With LAK on r2SCAN geometries, we obtain for a Zn atom (neighbours O at 1.95, 2.05, 2.12 and 2.42 Å; H at 1.74 Å; nearest metal Ga at 2.96 Å; 1.74 Å from the defect) at an O vacancy with one H 2.3 Å away (charge -1; as H on metal; the missing O was bonded to 2 Ga and 1 Zn; the metals nearest to the vacant site are Ga at 1.6 Å, Ga at 1.8 Å, Zn at 2.5 Å, Zn at 2.9 Å and Zn at 3.3 Å) in a-Ga-Zn-O (cation ratio Ga:Zn = 1:5) (remark: such values missed their lab check; a learned potential made the glass; metals trap two of the electrons, and in HSE06 such forms are almost never as stable as charge +1) a ⁶⁷Zn quadrupole coupling constant (C_Q) of 40.1 MHz and a quadrupolar asymmetry parameter η_Q of 0.28.

With DFT-r2SCAN, we obtain for a Zn atom (bonded to 4 O; 3.03 Å from the defect) at interstitial H (charge -1; as a hydroxyl; nearest metals Ga at 2.3 Å, Zn at 2.4 Å, Zn at 2.6 Å, Zn at 2.7 Å and Zn at 3.0 Å) in a-Ga-Zn-O (cation ratio Ga:Zn = 1:2) (remark: such values missed their lab check; a learned potential made the glass; metals trap two of the electrons, and in HSE06 such forms are almost never as stable as charge +1; includes a lasting rearrangement of the glass) a ⁶⁷Zn quadrupole coupling constant (C_Q) of -15.7 MHz and a quadrupolar asymmetry parameter η_Q of 0.52.

With DFT-r2SCAN, we obtain for a Zn atom (bonded to 4 O; 2.81 Å from the defect) at interstitial H (charge +1; as a hydroxyl; nearest metals Zn at 2.4 Å, Zn at 2.6 Å, Zn at 2.6 Å, Zn at 2.8 Å and Zn at 2.9 Å) in a-In-Zn-O (cation ratio In:Zn = 1:5) (remark: such values missed their lab check; a learned potential made the glass; includes a lasting rearrangement of the glass) a ⁶⁷Zn quadrupole coupling constant (C_Q) of 21.1 MHz and a quadrupolar asymmetry parameter η_Q of 0.60.

Calculations on a Zn atom (bonded to 4 O at 1.94 to 1.97 Å) in a-In-Zn-O (cation ratio In:Zn = 1:2) (defect-free, quenched sample 3) with r2SCAN with semicore states (remark: such values missed their lab check; a learned potential made the glass) yield a ⁶⁷Zn quadrupole coupling constant (C_Q) of 9.7 MHz.